Calculated properties

Formula  Symmetry  System  Functional  Remark  Result
the reaction OH* → H* + O* on Si-terminated Mo3Si(110) precovered with 17.7 Si per nm²  -  1.35 nm² cell  RPBE//rev-vdW-DF2  the surface itself rearranges; the layer rearranges into a lower form than its reference; the search may have missed a lower arrangement of the layer; the barrier may be too low, as DFT didn't follow the whole path  Ea,rev (from separately adsorbed products) 1.51 eV
C  Fd-3m  Mg on C's site next to interstitial H, charge +1, spin 1, about C3v symmetry, nucleus: C with 4 C at 1.50 to 1.60 Å and 1 Mg at 1.99 Å, 1.53 Å from the atom with the most spin, mean of 3 alike  r2SCAN on HSE06 geometries  in a test radical the isotropic part was over 25% off the all-electron value  isotropic ¹³C hyperfine coupling constant -5.59 MHz; b(¹³C) (where A∥ = a + 2b) 1.14 MHz
zinc-blende ZnTe  -  Ge_Zn center, energetically preferred configuration in each charge state  DD-r2SCAN  not checked against measurements  double donor level (+2/+1) above Ev 0.56 eV; pressure coefficient of the energy separation from the VBM up to the (+2/+1) level -3 meV/GPa; rate of change with pressure of EC − ET for the (+2/+1) level 108 meV/GPa
pristine hexagonal La2O3(0001)  -  surface O atom (bonded to N of the adsorbate; 2.7 Å above the adsorbate-free surface's top heavy atom) beside reacted NF3 (split into NO (with O from the slab, on La and O) and 3 × F (on La)), θ = 0.83 nm⁻²  r2SCAN ΔSCF on r2SCAN+rVV10 geometries  its lab check passed, but had no case like this; other products may be lower; a little less sure, as it converged slowly  binding energy Eb of the oxygen 1s level with respect to the vacuum level of the surface without adsorbates (calibrated to one measured line) 537.39 eV
amorphous In-Ga-Zn oxide (In:Ga:Zn = 1:4:1)  -  interstitial H (charge 0; as a hydroxyl; nearest metals Ga at 2.1 Å, Ga at 2.4 Å, Zn at 2.4 Å, Ga at 2.6 Å and Ga at 3.3 Å)  HSE  not checked against measurements; a learned potential made the glass; it may ionize in a larger cell  energy gained per defect on disproportionation into the two neighbouring charge states, positive if this form is never stable, hydride only at -1 1.41 eV
α-cristobalite SiO2 cut along the (101) plane and hydroxylated to 4.9 Q³ Si–OH groups per nm²  -  etch step (*O)SiCl3 + HCl(g) + H2O(g) → *OH + H2O(g) + SiCl4(g) (HCl breaking the last Si-O back bond, with H2O as the proton's relay; once the site has reacted with 2 HCl), cell area 1.63 nm²  RPBE//r2SCAN+rVV10  not checked against measurements; a proton is already shared or passed in the adsorbed state; other bonds change too  total adsorption energy of the two co-adsorbed reactants (negative for exothermic adsorption) -0.31 eV
aqueous-phase silicon–germanium bond oxidation of SiH(GeH3)(OH)-GeH3 (a model cluster for SiGe) with H2O2 as the oxidant and F⁻ present  -  stepwise oxidation by 1 molar preassociated etchant with 3 added explicit waters  LC-ωPBE-D3(BJ)/SMD//B3LYP-D4  this method missed its lab check  reactant-complex free energy at 25 °C, referenced to the free reactants 9.3 kJ/mol; relative Gibbs energy of TS1 (Si-O bond forming and H transfer, 25 °C, separated reactants taken as zero) 64.7 kJ/mol; ΔG(INT) vs. separated reactants (adduct, 25 °C) 52.3 kJ/mol; Gibbs free energy of TS2 relative to separated reactants (Ge–O formation, Si–Ge cleavage, O–O cleavage and 2 H transfers, 25 °C) 88.3 kJ/mol; ΔG of the product complex vs. separated reactants (25 °C) -440.3 kJ/mol
ruthenium  P63/mmc  manganese as a solute on the (0001) face, unreconstructed vicinal (01-19) surface with alternating A and B steps, mean terrace width 10.5 Å, close-packed B step (triangular microfacet), Mn adatom at a terrace hcp site, one Mn per 8.1 Å of step length  GGA-PBEsol  -  local magnetic moment on Mn 3.7 μ_B